First-principles data

crystal & space group & system & functional & remark & result \\
\hline
CuPt-ordered Ga2AsSb & R3m & (11-20) surface, 8.5 Å film & SevenNet-l3i5 (machine-learned potential) & - & surface energy 0.44 J/m² \\
Bi$_4$SbAs$_3$Se$_6$Te$_6$ & Pm, monoclinic & - & PBE+D3 & doubtful: it includes the strain energy of another functional's geometry & alloy formation enthalpy from the Cm parent compounds Bi$_2$Sb$_2$Se$_3$Te$_3$ and Bi$_2$As$_2$Se$_3$Te$_3$ 2.661 meV/atom \\
RbO3Br & R3m & (11-20) surface, 6.1 Å film & r2SCAN & - & average nearest-neighbour interatomic distance 1.904 Å; height difference between the highest and lowest nuclei in the film 5.202 Å; shortest nearest-neighbor distance 1.651 Å \\
MgZnF4 & P-421m & (100) surface, 9.5 Å film & HSE06 & - & conduction band minimum below the vacuum level 3.78 eV \\